First-principles data

fluorinated monoclinic HfO2(-111), with 18.3 F per nm², surface Hf atom (bonded to 4 F and 4 O; 2.2 Å below the adsorbate-free surface's top heavy atom; one of 2 alike) beside reacted SF4 (split into F3S (with no bond to the surface) and F (on Hf)), coverage 0.76 per nm² by r2SCAN ΔSCF on r2SCAN+rVV10 geometries (remark: its lab check passed, but had no case like this; the surface is metastable, as it has a lower form; other products may be lower; less sure for a transition metal in a compound) -> core-level Hf 4f7/2 binding-energy shift (relative to the substrate's own line) 0.98 eV, initial-state part of the Hf 4f7/2 shift (relative to the substrate's own line) 0.62 eV, final-state (screening) part of the Hf 4f7/2 shift (relative to the substrate's own line) 0.36 eV